| Crystal | Space group | Case | Functional | Result |
|---|---|---|---|---|
| rhombohedral bismuth ferrite | - | gap: HSE06, wavelength: 257, period: 100, width: 30, height: 150 | Meep, on r2SCAN with the gap of HSE06 | wire-grid extinction ratio at 257 nm 18.6 dB; wire-grid transmittance at 257 nm 55 % |
| Mg2CdZnS4 | Pmn21 | - | DFT (r2SCAN) | density 3.27 g/cm³; energy above competing phases 18 meV/atom; cohesive energy 3.49 eV/atom |
| Mg2Co3AlS8 | R-3m | - | DFT (r2SCAN) | net magnetic moment 0.00 μB per atom |
| Ni14AlSn | P4/mmm | - | phonons alone in PBEsol, with the spins held in order, at 300 K | phonon-limited mean free path of electrons at 300 K 20.5 nm; phonon-limited resistivity at 300 K 7.66 μΩ cm |